DFT results

amorphous InGaZnO_x (In/Ga/Zn molar ratio 1/4/1), In atom (with a share of the trapped electrons; neighbours O at 2.07, 2.19, 2.24 and 2.32 Å; nearest metal Ga at 2.61 Å; 3.93 Å from the defect) at interstitial H (charge -1; as a hydroxyl; nearest metals Ga at 2.3 Å, Ga at 2.4 Å, Ga at 2.6 Å, Ga at 2.7 Å and Ga at 2.8 Å) | LAK on r²SCAN geometries (remark: such values missed their lab check, which had only other elements; a learned potential made the glass; metals trap two of the electrons, and in HSE06 such forms are almost never as stable as charge +1; includes a lasting rearrangement of the glass) | quadrupole coupling C_Q of ¹¹⁵In 225 MHz | field-gradient asymmetry η 0.88
amorphous In-Zn oxide (In:Zn = 2:1), In atom (bonded to 5 O; 3.02 Å from the defect) at interstitial H (charge -1; as H on metal; nearest metals Zn at 1.7 Å, In at 2.1 Å, In at 3.0 Å, Zn at 3.3 Å and In at 3.9 Å) | HSE06 on r²SCAN geometries (remark: such values missed their lab check, which had only other elements; a learned potential made the glass; usually not the lowest form at this charge) | quadrupole coupling C_Q of ¹¹⁵In 290 MHz
amorphous In-Ga oxide (In:Ga = 2:1), In atom (bonded to 5 O; 3.90 Å from the defect) at an O vacancy holding two H (charge 0; as two H on metals; the missing O was bonded to 1 In and 2 Ga; nearest metals Ga at 2.0 Å, Ga at 2.1 Å, In at 2.4 Å, In at 2.9 Å and Ga at 3.6 Å) | HSE06 on r²SCAN geometries (remark: such values missed their lab check, which had only other elements; a learned potential made the glass) | quadrupole coupling C_Q of ¹¹⁵In 175 MHz
amorphous In-Ga oxide (In:Ga = 3:1), In atom (bonded to 6 O at 2.07 to 2.39 Å), defect-free, quenched sample 8 | LAK on r²SCAN geometries (remark: such values missed their lab check, which had only other elements; a learned potential made the glass) | quadrupole coupling C_Q of ¹¹⁵In 279 MHz
amorphous In-Ga-Zn oxide (In:Ga:Zn = 2:1:2), In atom (bonded to 4 O; to 5 O without the defect; 2.46 Å from the defect) at an O vacancy with one H 2.2 Å away (charge -1; as H on metal; the missing O was bonded to 3 In and 1 Ga; the metals nearest to the vacant site are Ga at 1.6 Å, In at 2.2 Å, In at 2.5 Å, In at 2.5 Å and Ga at 3.4 Å) | HSE06 on r²SCAN geometries (remark: such values missed their lab check, which had only other elements; a learned potential made the glass; it may ionize in a larger cell; metals trap two of the electrons, and in HSE06 such forms are almost never as stable as charge +1) | quadrupole coupling C_Q of ¹¹⁵In -257 MHz
amorphous InGaZnO_x (In/Ga/Zn molar ratio 3/1/1), In atom (bonded to 6 O; to 5 O without the defect; 3.83 Å from the defect) at interstitial H (charge -1; as H on metal; nearest metals Zn at 1.6 Å, In at 1.9 Å, In at 3.0 Å, In at 3.4 Å and In at 3.5 Å) | HSE06 on r²SCAN geometries (remark: such values missed their lab check, which had only other elements; a learned potential made the glass; usually not the lowest form at this charge) | quadrupole coupling C_Q of ¹¹⁵In -183 MHz
amorphous In-Zn oxide (In:Zn = 5:1), In atom (with a share of the trapped electrons; neighbours O at 2.04, 2.12 and 2.29 Å; nearest metal In at 3.03 Å; 1.57 Å from the defect) at an O vacancy (charge 0; the missing O was bonded to 3 In; nearest metals In at 1.6 Å, In at 1.9 Å, In at 2.1 Å, In at 3.6 Å and In at 3.6 Å) | r2SCAN meta-GGA (remark: such values missed their lab check, which had only other elements; a learned potential made the glass; the sign means little, as η is near 1) | quadrupole coupling C_Q of ¹¹⁵In -331 MHz | field-gradient asymmetry η 0.94
amorphous InGaZnO_x (In/Ga/Zn molar ratio 1/1/2), In atom (bonded to 6 O at 2.10 to 2.47 Å), no defects, quench #7 | LAK on r²SCAN geometries (remark: such values missed their lab check, which had only other elements; a learned potential made the glass) | quadrupole coupling C_Q of ¹¹⁵In 243 MHz
amorphous InGaZnO_x (In/Ga/Zn molar ratio 2/1/3), In atom (bonded to 6 O; 3.81 Å from the defect) at interstitial H (charge -1; as H on metal; nearest metals In at 1.8 Å, Zn at 2.4 Å, Zn at 2.5 Å, In at 2.8 Å and Zn at 3.0 Å) | r2SCAN meta-GGA (remark: such values missed their lab check, which had only other elements; a learned potential made the glass; usually not the lowest form at this charge) | quadrupole coupling C_Q of ¹¹⁵In -156 MHz | field-gradient asymmetry η 0.39
amorphous InGaZnO_x (In/Ga/Zn molar ratio 3/2/1), In atom (bonded to 6 O at 2.12 to 2.64 Å), no defects, quench #8 | LAK on r²SCAN geometries (remark: such values missed their lab check, which had only other elements; a learned potential made the glass) | quadrupole coupling C_Q of ¹¹⁵In 207 MHz
a-InZnO (In:Zn = 1:2), In atom (bonded to 5 O; to 6 O without the defect; 2.23 Å from the defect) at an O vacancy (charge +2; the missing O was bonded to 2 In and 2 Zn; nearest metals Zn at 1.7 Å, In at 2.2 Å, In at 2.3 Å, Zn at 2.9 Å and Zn at 3.2 Å) | HSE06 on r²SCAN geometries (remark: such values missed their lab check, which had only other elements; a learned potential made the glass) | quadrupole coupling C_Q of ¹¹⁵In 231 MHz
a-InGaO (In:Ga = 1:2), In atom (bonded to 5 O; 3.00 Å from the defect) at an O vacancy (charge +2; the missing O was bonded to 2 In and 1 Ga; nearest metals Ga at 2.0 Å, In at 2.1 Å, In at 2.5 Å, In at 3.0 Å and In at 3.2 Å) | HSE06 on r²SCAN geometries (remark: such values missed their lab check, which had only other elements; a learned potential made the glass) | quadrupole coupling C_Q of ¹¹⁵In -130 MHz